{"compound": "Mn₂TiGe", "space_group": "Fm-3m, cubic", "method": "r2SCAN", "plasma frequency [eV]": 4.18, "rms Fermi velocity [×10⁵ m/s]": 4.03, "resistivity times mean free path [×10⁻¹⁶ Ω m²]": 12.3, "spin polarisation of current [%]": 35}
{"compound": "ScRh₃P₂", "space_group": "C2/m, monoclinic", "method": "r2SCAN", "volume [Å³/atom]": 15}
{"compound": "Tl3MnIn3Br8", "space_group": "R-3m", "method": "r²SCAN+U+rVV10", "distance to the next valence band of its spin [eV]": 0.00}
{"compound": "Ni₂Pd₃O₈", "space_group": "C2/m, monoclinic", "method": "HSE06", "calculated least direct gap [eV]": 2.53}
{"compound": "CuAlTeS", "space_group": "I2₁2₁2₁, orthorhombic", "method": "r2SCAN", "bulk modulus [GPa]": 67}
{"compound": "Li₂AgSnF₈", "space_group": "Cmmm, orthorhombic", "method": "r2SCAN", "electrons per atom (filled shells, Ag 4d)": 9.3, "band centre from the valence band top (filled shells, Ag 4d) [eV]": -2.12, "electrons per atom (filled shells, Sn 5s)": 0.5, "band centre from the valence band top (filled shells, Sn 5s) [eV]": -7.14, "electrons per atom (filled shells, Sn 5p)": 0.7, "band centre from the valence band top (filled shells, Sn 5p) [eV]": -4.86}
{"compound": "NaCuZr2F11", "space_group": "P-1", "method": "r²SCAN shifted to the HSE06 gap", "refractive index at 589 nm (at 52° from c)": 1.44, "refractive index at 589 nm (at 35° from b)": 1.46, "refractive index at 589 nm (at 14° from a)": 1.47}
{"compound": "GdTbAg₂S₄", "space_group": "Cmm2, orthorhombic", "method": "r2SCAN", "net moment without the 4f moments of Tb [μB per formula unit]": 0.00}
{"compound": "La2Pd2In3", "space_group": "C2/m", "method": "r2SCAN", "elastic constant (C11) [GPa]": 103, "elastic constant (C12) [GPa]": 65.2, "elastic constant (C13) [GPa]": 59.4, "elastic constant (C22) [GPa]": 113, "elastic constant (C23) [GPa]": 68.5, "elastic constant (C33) [GPa]": 89.9}
{"compound": "La₂MgZn", "space_group": "P4/mmm, tetragonal", "method": "r2SCAN", "shear modulus [GPa]": 21.6, "Young's modulus [GPa]": 55.1, "Poisson ratio": 0.27, "density [g/cm³]": 5.29, "hydrostatic bulk modulus [GPa]": 40.2, "universal anisotropy index": 2.1}
{"compound": "Co₂IrO₆", "space_group": "P4₂/mnm, tetragonal", "method": "r²SCAN+U", "mean Bader basin volume (Co) [Å³]": 7.0, "mean Bader basin volume (Ir) [Å³]": 10.6, "mean Bader basin volume (O) [Å³]": 9.9}
{"compound": "KLaSiSe4", "space_group": "P21", "method": "r²SCAN+rVV10", "electrons per atom (filled shells, Se 4p)": 4.7, "band centre from the valence band top (filled shells, Se 4p) [eV]": -1.83}
{"compound": "TlGa₂I₃", "space_group": "I4/mmm, tetragonal", "method": "r²SCAN+rVV10", "electron mass (in the ab plane) [m_e]": 0.34, "electron mass (along c) [m_e]": 0.38}
{"compound": "Ag₂RuF₈", "space_group": "C2/m, monoclinic", "method": "r2SCAN", "states at the Fermi level [per eV per atom]": 0.097}
{"compound": "AlCrSe3", "space_group": "P21/m", "method": "r²SCAN+rVV10", "field gradient Vzz (Al) [×10²¹ V/m²]": 2.16, "field gradient's asymmetry (Al)": 0.72, "quadrupole coupling size (Al) [MHz]": 7.65, "highest NQR line (Al) [MHz]": 2.12, "field gradient Vzz (Cr) [×10²¹ V/m²]": 2.58, "field gradient's asymmetry (Cr)": 0.31}
{"compound": "RhCu5Au2", "space_group": "I4/mmm", "method": "r2SCAN", "reflectance (450 nm) [%]": 59, "reflectance (550 nm) [%]": 66, "reflectance (633 nm) [%]": 69, "reflectance (650 nm) [%]": 70}
{"compound": "neodymium carbodiimide", "space_group": "C2/m, monoclinic", "method": "HSE06", "remark": "4f levels left out", "calculated least direct gap [eV]": 3.69}
{"compound": "SrZrPt₂", "space_group": "P4/mmm, tetragonal", "method": "r2SCAN", "permittivity at 633 nm (ε1)": 1.4, "permittivity at 633 nm (ε2)": 13}
{"compound": "TlAsCl₄", "space_group": "P2₁/c, monoclinic", "method": "r²SCAN+rVV10", "energy of formation [eV/atom]": -1.0}
{"compound": "Li2MnIrO6", "space_group": "C2", "method": "r²SCAN+U", "net moment [μB/atom]": 0.0}
{"compound": "RbK₃Zn₂Pb₂", "space_group": "Pm, monoclinic", "method": "r2SCAN", "quadrupole coupling size (Zn) [MHz]": 34.6, "highest NQR line (Zn) [MHz]": 10.2}
{"compound": "CeCuSn", "space_group": "P6₃mc, hexagonal", "method": "r2SCAN", "states at Fermi level with spin-orbit coupling [per eV per atom]": 0.05}
{"compound": "C₁₂H₁₈O₂S", "space_group": "C2, monoclinic", "method": "r²SCAN+rVV10", "calculated band gap [eV]": 3.6}
{"compound": "C₁₂H₂₀Si₂", "space_group": "C222₁, orthorhombic", "method": "r²SCAN+rVV10", "energy above hull [meV/atom]": 202, "cohesive energy [eV/atom]": 4.40, "density [g/cm³]": 1.15}